Simulation summary

1. YAlO2S (P4mm): HSE06 computed smallest direct gap 4.681 eV
2. calcium hafnium oxide (Imma): HSE06 computed smallest direct gap 5.723 eV
3. ordered AgIn0.5Ga0.5O2 (P-6m2): PBEsol+D3(BJ) computed smallest direct gap 1.068 eV
4. CdZnSeTe (P3m1): LDA computed smallest direct gap 0.179 eV
5. Hf3PtS3Se5 (P3m1): rev-vdW-DF2 computed smallest direct gap 0.971 eV
6. ordered Cd0.8Hg0.2S0.2Te0.8 (R3m): r2SCAN computed smallest direct gap 0.312 eV
7. AlB4N5 (I-4m2), under biaxial strain of -1.5% in the (001) plane: r2SCAN computed smallest direct gap 4.444 eV
8. chalcopyrite ZGP: DD-RSH-CAM computed smallest direct gap 2.005 eV; vs lab value: smallest direct gap = 2.39 eV (300 K, reflectance spectra)